Calculated properties

- SrAgGaN [P4/nmm]: PBEsol bulk modulus K 80 GPa
- Al2B2N2SbAs [Cm]: HSE06 formation energy -0.40 eV/atom
- BeS<sub>4</sub>Zn<sub>3</sub> [R3m, No. 160], uniaxial strain ε = +1.6% along [1-100]: PBE0 calculated VBM–CBM gap 4.44 eV
- AgNbNiTa [P4mm, No. 99]: r²SCAN ρ<sub>calc</sub> 11.40 g cm⁻³, nearest-neighbor distance averaged over all atoms 2.669 Å, unit-cell parameter a 3.158 Å, cell parameter along the c axis 6.430 Å, mean distance d<sub>avg</sub> of the 9 nearest atoms from the Ag site 2.786 Å
- AlLuNi<sub>4</sub> [F-43m, No. 216]: r²SCAN room-temperature resistivity 26.6 μΩ·cm
- MoN<sub>2</sub> (molybdenum dinitride) [P-6m2, No. 187], (0001) biaxial strain, ε = +1.5%: M11 calculated smallest direct gap 5.588 eV
- Sr2Mg2SiGe [P4mm], -0.75% uniaxial strain along [110]: PET-OMAD-S (machine-learned potential) min. optical phonon freq. at Γ (imag. as negative) 94.21 cm-1
- Ba<sub>4</sub>GeS<sub>4</sub>Se<sub>4</sub>Si [Pm, No. 6], +1.5% [010] uniaxial strain, lateral dimensions fixed: MACE-MPA-0 (machine-learned potential) E<sub>strain</sub> 1.094 meV per atom, uniaxial normal stress (compression negative) 0.749 GPa
- Br<sub>6</sub>CsIrKRb [F-43m, No. 216]: r²SCAN hole effective mass m<sub>h</sub>* harmonically averaged over directions 2.593 mₑ, highest Γ-point phonon frequency of the simulation cell 220.2 cm-1
- Al<sub>2</sub>Se<sub>3</sub> (aluminium selenide) [Cc, No. 9], (001) biaxial strain, ε = -1%: r²SCAN unit-cell parameter a 11.70 Å, b 6.708 Å, cell parameter along the c axis 7.394 Å, ρ<sub>calc</sub> 3.874 g cm⁻³, nearest-neighbor distance averaged over all atoms 2.357 Å, shortest Al–X distance (X in the first shell) 2.308 Å; vs experiment: unstrained Al2Se3 (monoclinic, Cc): density 3.91 g/cm³
- Al<sub>2</sub>PtSiSr [I4mm, No. 107]: PBEsol density of electronic states g(E) within roughly 0.2 eV on either side of the Fermi level 0.382 states/eV per atom, Hill shear modulus 49.68 GPa, Young's modulus E in the Hill approximation 126.5 GPa, elastic constant C<sub>11</sub> 144.6 GPa, elastic constant C<sub>12</sub> 52.25 GPa, elastic constant C<sub>13</sub> 71.41 GPa
- CuLuO<sub>2</sub> [P6<sub>3</sub>/mmc, No. 194], (10-10) biaxial strain, ε = -1%: SevenNet-l3i5 (machine-learned potential) V/N 14.4 Å³/atom
- AgAs<sub>2</sub>Ga<sub>3</sub>Te<sub>2</sub> [P-4m2, No. 115]: B3PW91 calculated smallest direct gap 0.952 eV
- CaLi<sub>2</sub>Se<sub>4</sub>Si [I-4, No. 82]: PET-MAD-S 1.6 (machine-learned potential) Hill shear modulus 9.86 GPa, Young's modulus E in the Hill approximation 26.77 GPa, elastic constant C<sub>11</sub> 41.84 GPa, elastic constant C<sub>12</sub> 23.26 GPa, elastic constant C<sub>13</sub> 27.59 GPa, elastic constant C<sub>33</sub> 42.74 GPa
- Cu<sub>2</sub>GaS<sub>4</sub>Tl [I-4, No. 82]: PBEsol min. optical phonon freq. at Γ (imag. as negative) 66.25 cm-1
- AcH<sub>6</sub>Rh [R-3m, No. 166]: r²SCAN calculated VBM–CBM gap 2.69 eV
- Tl3VO4 [Imm2], -1.5% uniaxial strain along [100]: PBEsol E<sub>strain</sub> 0.676 meV per atom, uniaxial normal stress (compression negative) -0.761 GPa
- V2ZnCu [P4mm], on the lattice of V2AuCu: r²SCAN room-temperature resistivity 45.2 μΩ·cm
- Cd3Zn2Se2Te3 [Imm2]: HLE16 calculated smallest direct gap 1.546 eV
- ordered LaSn<sub>0.25</sub>Ge<sub>0.75</sub> [Cm, No. 8], (010) biaxial strain, ε = -2%: HSE12s density of electronic states g(E) within roughly 0.2 eV on either side of the Fermi level 0.707 states/eV per atom, E<sub>strain</sub> 11.00 meV per atom, average in-plane stress (tensile positive) -3.108 GPa
- FeNb<sub>5</sub> [P4/mmm, No. 123], (001) biaxial strain, ε = +0.8%: r²SCAN min. optical phonon freq. at Γ (imag. as negative) 63.82 cm-1
- ZnPSe2S [P-1]: HSE06+D3(BJ) V/N 20.7 Å³/atom
- ordered Sn<sub>0.25</sub>Si<sub>0.75</sub> [Pmmn, No. 59], (010) biaxial strain, ε = -0.75%: r²SCAN V/N 23.2 Å³/atom
- AsGa<sub>4</sub>PSb<sub>2</sub> [Pmm2, No. 25]: SevenNet-0 (machine-learned potential) V/N 25.8 Å³/atom